* Ni5Mn (#38): hybrid DFT (HSE06) calculated bandgap 0.00 eV
* MgSiN2 (#8): DFT-PBEsol calculated bandgap 2.39 eV [expt.: MgSiN2 (Pna21): band gap = 5.6 eV (X-ray emission and absorption)]
* Bi2Pb2S5, 2D form: r2SCAN+rVV10 a 4.083 Å, ⟨dNN⟩ 2.850 Å, out-of-plane distance between the outermost atoms 13.55 Å
* CdTeSe2 (#12): DFT (r2SCAN) enthalpy of formation -0.28 eV per atom
* Ta2MoHfO8 (#10), 1 + 1 superlattice: PBEsol+DMFT calculated bandgap 0.00 eV
* Ta2MoWN2 (P4mm), 1 + 1 superlattice: DFT-PBEsol average DOS within approximately ±0.4 eV of the Fermi level 0.272 states/eV per atom
* PtTi3 (#223): WC (remark: doubtful: it includes the strain energy of another functional's geometry) enthalpy of formation -0.67 eV per atom
* GaNiPt2 (#139): rMGGAC average DOS within approximately ±0.4 eV of the Fermi level 0.693 states/eV per atom, spin polarization near EF -56.39 %, maximum atom-resolved spin moment 0.695 Bohr magnetons
* AgCuP2N4 (#17), 2 + 2 superlattice: hybrid DFT (HSE06) (remark: doubtful: two programs disagree under PBEsol) enthalpy of formation -0.22 eV per atom
* PbZnSe2, sheet: hybrid DFT (HSE06) calculated smallest direct gap 1.073 eV
* BiCu2Ca2Sb (#115), 1 + 1 superlattice: DFT-PBEsol calculated bandgap 0.00 eV
* MoCrAs4 (#187), 1 + 1 superlattice: DFT (r2SCAN) crystal density 6.820 g cm⁻³, ⟨dNN⟩ 2.435 Å, a 3.428 Å, c 10.71 Å, average distance from Cr to its 6 nearest neighbors 2.420 Å, average distance from Mo to its 6 nearest neighbors 2.508 Å